DFT results

| crystal | case | theory | remark | result |
|---|---|---|---|---|
| O interstitial near the amorphous Al₂O₃/amorphous In₃GaZn₂O₈ interface | 6.2 Å into the amorphous In₃GaZn₂O₈ layer from interface #2, charge-+2 geometry bonded to 1 In + 2 O, charge--2 geometry bonded to 2 In + 1 Zn | TASK | one site in one model; one charge is only metastable; the glass itself may hold the carrier; not converged with the cell's size; the same calculation in HSE06 missed its lab check | transition level above valence band of amorphous In3GaZn2O8 (+2/+1) -0.25 eV; transition level above valence band of amorphous In3GaZn2O8 (+2/0) -0.11 eV |
| oxygen vacancy with incorporated nitrogen near the interface between amorphous HfO₂ and the amorphous In₃GaZn₂O₈ beneath it | depth in a-In₃GaZn₂O₈ = 6.4 Å, relative to interface 1 | HSE | one site in one model; a metastable level; the glass itself may hold the carrier; the defect moves or rebonds away from this site; includes a wider rearrangement of the stack; its depth differs with its charge; this method missed its lab check | transition level above valence band of amorphous In3GaZn2O8 (+4/+3) 1.54 eV |